Computed values

[transition-state theory with Eckart tunneling on PW6B95-D3(BJ)//ωB97X-D3(BJ)] gas-phase protolysis SiH(N(CH3)2)3 + HCl → SiCl(N(CH3)2)3 + H2 (remark: the same calculation in ωB97M-V missed its lab check on rates): log₁₀[k_∞(100 °C)/(cm³ molec⁻¹ s⁻¹)] = -28.0, log₁₀[k_∞(200 °C)/(cm³ molec⁻¹ s⁻¹)] = -24.9, log₁₀[k_∞(300 °C)/(cm³ molec⁻¹ s⁻¹)] = -22.8, log₁₀[k_∞(400 °C)/(cm³ molec⁻¹ s⁻¹)] = -21.3
[transition-state theory with Eckart tunneling on PBE0-D3(BJ)//ωB97X-D3(BJ)] gas-phase reaction Hf(MeCp)2(CH3)2 + HOSiH2OSiH2OH → Hf(OSiH2OSiH2OH)(MeCp)2(CH3) + CH4, path: direct proton transfer from the second OH; second reactant: a molecular model of a pair of neighbouring silanols; surface modeled: silica (remark: not checked against measurements): log₁₀[k_∞(100 °C)/(cm³ molec⁻¹ s⁻¹)] = -19.3, log₁₀[k_∞(200 °C)/(cm³ molec⁻¹ s⁻¹)] = -19.1, log₁₀[k_∞(300 °C)/(cm³ molec⁻¹ s⁻¹)] = -18.9, log₁₀[k_∞(400 °C)/(cm³ molec⁻¹ s⁻¹)] = -18.7
[transition-state theory with Eckart tunneling on PW6B95-D3(BJ)//ωB97X-D3(BJ)] gas-phase formation of Ti(CH3)Cl2I and SiH2ClI from Ti(CH3)Cl3 and SiH2I2 via ligand exchange (remark: not checked against measurements): log₁₀[k_∞(100 °C)/(cm³ molec⁻¹ s⁻¹)] = -27.3, log₁₀[k_∞(200 °C)/(cm³ molec⁻¹ s⁻¹)] = -24.8, log₁₀[k_∞(300 °C)/(cm³ molec⁻¹ s⁻¹)] = -23.1, log₁₀[k_∞(400 °C)/(cm³ molec⁻¹ s⁻¹)] = -21.9
[transition-state theory with Eckart tunneling on ωB97M-V//ωB97X-D3(BJ)] the gas-phase oxidative addition RhCl(CO) + HBr → RhHBrCl(CO) (remark: this method missed its lab check on rates; needs a change of spin, so may be far slower; may be far slower at low pressure; a path in another spin may be far faster): log10 of the HPL rate coefficient (cm³ molecule⁻¹ s⁻¹) on the triplet PES at 100 °C = -15.1, log10 of the HPL rate coefficient (cm³ molecule⁻¹ s⁻¹) on the triplet PES at 200 °C = -14.4, log10 of the HPL rate coefficient (cm³ molecule⁻¹ s⁻¹) on the triplet PES at 300 °C = -13.9, log10 of the HPL rate coefficient (cm³ molecule⁻¹ s⁻¹) on the triplet PES at 400 °C = -13.5
[transition-state theory with Eckart tunneling on PW6B95-D3(BJ)//ωB97X-D3(BJ)] gas-phase protolysis SiH(N(CH3)2)3 + CH3OH → Si(N(CH3)2)3(OCH3) + H2 (remark: the same calculation in ωB97M-V missed its lab check on rates): log₁₀[k_∞(100 °C)/(cm³ molec⁻¹ s⁻¹)] = -32.6, log₁₀[k_∞(200 °C)/(cm³ molec⁻¹ s⁻¹)] = -28.9, log₁₀[k_∞(300 °C)/(cm³ molec⁻¹ s⁻¹)] = -26.5, log₁₀[k_∞(400 °C)/(cm³ molec⁻¹ s⁻¹)] = -24.7
[transition-state theory with Eckart tunneling on ωB97M-V//ωB97X-D3(BJ)] gas-phase abstraction pathway from RhH(PF3)4 + Cl to Rh(PF3)4 + HCl (remark: not checked against measurements; in ωB97M-V at 300 °C it's limited by collisions, so only an upper bound; overstated, as the saddle lies below the reactants): log₁₀[k_∞(100 °C)/(cm³ molec⁻¹ s⁻¹)] = -9.4, log₁₀[k_∞(200 °C)/(cm³ molec⁻¹ s⁻¹)] = -9.4, log₁₀[k_∞(300 °C)/(cm³ molec⁻¹ s⁻¹)] = -9.3, log₁₀[k_∞(400 °C)/(cm³ molec⁻¹ s⁻¹)] = -9.3
[transition-state theory with Eckart tunneling on PW6B95-D3(BJ)//ωB97X-D3(BJ)] gas-phase protolysis Mo(CH2CHCH2)Cp(CO)2 + (CH3)3CNH2 → Mo((CH3)3CNH)Cp(CO)2 + CH3CHCH2 (remark: the same calculation in ωB97M-V missed its lab check on rates): log₁₀[k_∞(100 °C)/(cm³ molec⁻¹ s⁻¹)] = -33.3, log₁₀[k_∞(200 °C)/(cm³ molec⁻¹ s⁻¹)] = -29.7, log₁₀[k_∞(300 °C)/(cm³ molec⁻¹ s⁻¹)] = -27.2, log₁₀[k_∞(400 °C)/(cm³ molec⁻¹ s⁻¹)] = -25.4
[transition-state theory with Eckart tunneling on CCSD(T)//ωB97X-D3(BJ) (ωB97X-V for some structures)] protolytic elimination of HCl from WH(O)Cl3 + H2 to form WH2(O)Cl2 in the gas phase (remark: the same calculation in ωB97M-V missed its lab check on rates; its basis overbinds saddles with such heavy atoms, so the barrier is probably too low): log₁₀[k_∞(100 °C)/(cm³ molec⁻¹ s⁻¹)] = -27.9, log₁₀[k_∞(200 °C)/(cm³ molec⁻¹ s⁻¹)] = -24.6, log₁₀[k_∞(300 °C)/(cm³ molec⁻¹ s⁻¹)] = -22.4, log₁₀[k_∞(400 °C)/(cm³ molec⁻¹ s⁻¹)] = -20.8